Calculated properties

Task: estimate the PBEsol result for CsAuTe [Cmcm].
Answer: reciprocal of the direction-averaged inverse hole effective mass 0.600 m0

Task: estimate the PET-OMAD-S (machine-learned potential) result for ScTiV2P2 (scandium titanium vanadium phosphide) [#107].
Answer: heat of formation -1.12 eV per atom

Q: What does PBEsol give for Fr2PdH6 (francium palladium hydride) [#225] (at a pressure of 3 GPa)?
A: The softest optical mode frequency at q = 0 (negative if unstable) is 55.31 1/cm, the ⟨ε∞⟩ is 3.383, the orientationally averaged refractive index in the long-wavelength limit is 1.839 and the Δn (ne − no) is 0.000.

Experimentally, Sc2Se3 (Fddd) has a band gap of 2.13 eV.
Q: What does PBEsol give for Sc2Se3 (scandium sesquiselenide) [#167]?
A: The theoretical bandgap is 0.98 eV.

Task: estimate the HSE06 result for MgAg2SnS4 [P-42m].
Answer: theoretical bandgap 1.63 eV

Q: What does PBEsol give for Mg3PtAl3Si2 (magnesium platinum aluminum silicide) [#189]?
A: The softest optical mode frequency at q = 0 (negative if unstable) is 133.7 1/cm, the 300 K lattice-scattering resistivity in the basal plane is 13.71 μΩ cm, the phonon-limited electrical resistivity ρc at 300 K is 8.505 μΩ cm, the e-ph coupling constant is 0.193 and the average distance an electron travels between collisions at 300 K is 20.63 nm.

Q: What does PET-OMAD-S+D3(BJ) (machine-learned potential) give for HfZr2S2Se4 [P3m1]?
A: The average volume per atom is 21.8 Å³ per atom.

Task: estimate the MACE-MPA-0 (machine-learned potential) result for YAsO3 [R3m].
Answer: elastic Debye temperature θD 301.1 K

Task: estimate the PBEsol result for ordered MgS0.5Te0.5 [#160] (biaxially strained by +4.5% in the (0001) plane).
Answer: strain energy per atom 25.17 meV/atom and average in-plane stress (tensile positive) 3.117 GPa

Task: estimate the vdW-DF-cx result for BaSbAsBi [#8] (remark: doubtful: it includes the strain energy of another functional's geometry).
Answer: excess enthalpy over a mechanical mixture of C2/m BaAs2Bi and C2/m BaSb2Bi 6.820 meV/atom

Task: estimate the PBEsol result for Li2O [Fm-3m] (+4.5% uniaxial strain along [001]).
Answer: strain energy per atom 10.07 meV/atom and uniaxial stress σ (positive in tension) 8.866 GPa

Task: estimate the r2SCAN result for Hg2ZnSe3 (mercury zinc selenide) [#8].
Answer: average volume per atom 27.2 Å³ per atom

Task: estimate the r2SCAN result for InBN2 [#115] (at a pressure of 1.5 GPa).
Answer: average volume per atom 10.0 Å³ per atom

Q: What does PBEsol give for Y6PdPtAg4 intermetallic [#139]?
A: The density of states within about 0.4 eV of the Fermi energy is 0.741 states/eV per atom, the arithmetic mean of the Voigt and Reuss shear moduli is 32.53 GPa, the VRH Young's modulus is 86.64 GPa, the largest normal-mode wavenumber at the simulation cell's Brillouin-zone center is 171.5 1/cm, the excess enthalpy over a mechanical mixture of P4/mmm Y3PdAg2 and P4/mmm Y3PtAg2 is -2.436 meV/atom and the νH is 0.332.

Task: estimate the r²SCAN+SOC result for Ca2N2H [#15].
Answer: theoretical bandgap 0.00 eV

Task: estimate the PBEsol result for Si2CGe [I-42d] (-2.25% biaxial strain in the (001) plane).
Answer: strain energy per atom 11.65 meV/atom and average in-plane stress (tensile positive) -5.706 GPa